First-principles data

Re2Nb2S7Te (space group Pm) | HSE06+D3(BJ) | computed smallest direct gap: 1.677 eV
InV3 (space group P6_3/mmc) | HISS | volume: 15 Å³ per atom
Hg3Zn3S4Se2 (space group P3m1), -1.5% uniaxial strain along [11-20] | HSE06 hybrid DFT | mean transverse strain: 0.474 %
BiCu3Te4 (space group P-43m) | MACE-MPA-0 (machine-learned potential) | volume: 30 Å³ per atom
CuInSe2 (space group C2/m), P2/m order with 50% unlike pairs | PET-OMat-S (machine-learned potential) | energy relative to the R-3m order: 0.024 meV/atom
Zr5Ge3 (space group P6_3/mcm), +2% biaxial (0001) strain at constant perpendicular cell length | DFT (PBEsol) | density of states within about 0.4 eV of the Fermi level: 0.545 states/eV per atom | energy relative to the unstrained cell: 15.98 meV/atom | mean in-plane stress, positive in tension: 6.479 GPa
1T-NbS2 (space group P-3m1) | DFT-LDA (remark: doubtful: it includes the strain energy of another functional's geometry) | energy relative to the R3m structure: 25.55 meV/atom
Cr2Cu2Ca2TeS5 (space group Pm) | DFT (PBEsol) | bulk modulus: 65 GPa
Cd5HgS5Te (space group P3m1) | DFT (PBEsol) | volume: 26 Å³ per atom
IrFe5 (space group Amm2) | DFT-LDA | density of states within about 0.2 eV of the Fermi level: 1.249 states/eV per atom
Hg5MgS2Te4 (space group P3m1) | r2SCAN meta-GGA | volume: 32 Å³ per atom
Hg3MnSe4 (space group P-43m), magnetic ordering: ferromagnetic | HSE06 hybrid DFT | net magnetic moment: 0.6 μB per atom
ilmenite-type MgGeO3 (space group R-3), -0.5% uniaxial strain along [1-100] | mBJ (remark: doubtful) | hole mass (harmonic mean over directions): 2.202 m_e
SnSi5 (space group P-3m1) | DFT (PBEsol) | density of states within about 0.4 eV of the Fermi level: 0.226 states/eV per atom
Sr3Ag2Zn2P4 (space group P-3m1), -1.2% biaxial strain in the (10-10) plane | DFT (PBEsol) | density of states within about 0.4 eV of the Fermi level: 0.100 states/eV per atom | energy relative to the unstrained cell: 2.680 meV/atom | mean in-plane stress, positive in tension: -1.608 GPa
Hf2FeSi (space group I-4m2) | MACE-MPA-0 (machine-learned potential) | formation energy: -0.6 eV per atom
Pt3Ti2ZrSi3 (space group P3m1), (0001) in-plane biaxial strain of +1% | HSE06 hybrid DFT | volume: 18 Å³ per atom
InAs (space group P-6m2) | TPSS | formation energy: 0.2 eV per atom [lab value: InAs (F-43m): formation enthalpy -0.304 eV/atom (298 K)]
Ga3In3NP4As (space group P1), (010) in-plane biaxial strain of +0.75% | HSE06 hybrid DFT | computed band gap: 1.0 eV
CrWSi3C5 (space group P3m1) | r2SCAN meta-GGA | density of states within about 0.2 eV of the Fermi level: 0.233 states/eV per atom | spin polarisation near the Fermi level: -7.38 % | largest spin moment on one atom: 2.256 μB
SnNbHfS6 (space group R3) | HSE06 hybrid DFT | density of states within about 0.2 eV of the Fermi level: 0.165 states/eV per atom
AlNa2H5 (space group P4/mmm) | HSE06+BSE | median energy of the optical transitions: 5.476 eV
ScZnCuSe3 (space group Cm) | r2SCAN meta-GGA | mean distance from the Sc site to its 4 nearest neighbours: 2.583 Å
Ba2Ca2PBiS (space group I4mm) | MACE-MPA-0+D3(BJ) (machine-learned potential) | formation energy: -1.3 eV per atom